Calculated properties

Compound; Functional; Remark; Result
Y3TaO7(100) on top of germanium monosulfide (001); r²SCAN+rVV10 with HSE06 band edges; -; "VBO (film − the substrate) -3.13 eV; CBO (film − the substrate) 0.25 eV"
amorphous Sc0.6Ti0.4O1.7 on SiGe; DFT (r2SCAN); "a learned potential made the glass; this method failed its lab check"; "insulator density 3.516 g/cm3; ε_inf (insulator) 4.293"